Simulation summary

crystal	symmetry	case	theory	mean Si 2p3/2 binding energy with a core hole [eV]	range of the Si 2p3/2 binding energies over the sites [eV]
Lu₃O₂₄SiTaV₇	P1, #1	element: Si	r²SCAN, with a core hole	102.13	0.00
CSi	Pmc2₁, #26	element: Si	r²SCAN, with a core hole	99.23	0.08